Computed values

1. Ir(001) on HfO2(111) (baddeleyite structure): r2SCAN+rVV10 (remark: this method failed a lab check: a work of adhesion's change between two substrates) ideal work of separation 1.60 J m⁻², W_ad (capped at 2γ_metal) 1.60 J m⁻², Young–Dupré contact angle 123 degrees
2. Tl(10-11)/Rb2PtS2(011) interface: r2SCAN+rVV10 (remark: this method failed a lab check: work of separation) ideal work of separation 0.542 J m⁻²
3. Pt(111)/V3B4(112) interface: r2SCAN+rVV10 ideal work of separation 4.44 J m⁻², minimum interfacial distance 2.06 angstrom, Φ(Pt) − Φ(V3B4) 1.10 eV
4. HfB2(10-11)/Au(111) interface: r2SCAN+rVV10 ideal work of separation 2.63 J m⁻², minimum interfacial distance 2.24 angstrom, Φ(HfB2) − Φ(Au) -0.850 eV
5. SrSnO3(010)/CrN(100) interface: r2SCAN+rVV10 ideal work of separation 3.04 J m⁻², minimum interfacial distance 2.05 angstrom, interfacial dipole energy -0.615 eV
6. P42/nmc ZrO2(100) on P42/nmc HfO2(100), fit 3: r2SCAN+rVV10 ideal work of separation 3.58 J m⁻², minimum interfacial distance 2.07 angstrom, interfacial dipole energy -0.241 eV
7. I41md TaAs(001) on Fm-3m TaN(100): r2SCAN+rVV10 ideal work of separation 1.36 J m⁻², minimum interfacial distance 2.19 angstrom, Φ(TaAs) − Φ(TaN) 1.27 eV
8. NbTe4(100)/TaB2(10-12) interface, coincidence cell 4: r2SCAN+rVV10 ideal work of separation 1.92 J m⁻², minimum interfacial distance 2.70 angstrom, Φ(NbTe4) − Φ(TaB2) 0.695 eV
9. P31c Si3N4(10-10) on F-43m ScAuSn(110): r2SCAN+rVV10 ideal work of separation 1.96 J m⁻², minimum interfacial distance 2.00 angstrom, interfacial dipole energy -0.0302 eV
10. Dy2O3(110)/In2O3(110) interface: r2SCAN+rVV10 ideal work of separation 3.11 J m⁻², minimum interfacial distance 2.18 angstrom, interfacial dipole energy -1.60 eV
11. Cc Cu2SiSe3(010) on P-4m2 AlGaAs2(112) [zincblende (110)]: r2SCAN+rVV10 ideal work of separation 1.49 J m⁻², minimum interfacial distance 2.34 angstrom, interfacial dipole energy 0.388 eV
12. AlSb(110)/ZrS2(0001) interface: r2SCAN+rVV10 ideal work of separation 0.199 J m⁻², minimum interfacial distance 2.34 angstrom, interfacial dipole energy -0.819 eV
13. Ag(100)/Nb5Se4(110) interface, coincidence cell 2: r2SCAN+rVV10 ideal work of separation 1.23 J m⁻², minimum interfacial distance 2.80 angstrom, Φ(Ag) − Φ(Nb5Se4) 0.675 eV
14. Si3Ge(112) [diamond structure (110)]/cubic CdSe(110) interface: r2SCAN+rVV10 ideal work of separation 1.21 J m⁻², minimum interfacial distance 2.32 angstrom, interfacial dipole energy 0.749 eV
15. P63/mmc C(0001) on Fm-3m Co2MnSn(111): r2SCAN+rVV10 ideal work of separation 1.13 J m⁻², minimum interfacial distance 2.21 angstrom, Φ(C) − Φ(Co2MnSn) 0.0169 eV
16. P6/mmm Li3N(10-10) on Pm-3m BaSnO3(100): r2SCAN+rVV10 ideal work of separation 2.80 J m⁻², minimum interfacial distance 1.91 angstrom, interfacial dipole energy -1.40 eV